Calculated properties

MACE-MPA-0 (machine-learned potential) gives Al3Ti9C2N (P-3m1) (-1.2% isotropic strain within the (10-10) plane) a strain energy per atom of 3.837 meV atom⁻¹ and a ⟨σ∥⟩ (tension positive) of -3.663 GPa.

PBEsol gives Ta6NbWC4N4 (Fmm2) a near-Fermi-level density of states (DOS, window half-width ≈ 0.4 eV) of 0.440 states/eV per atom.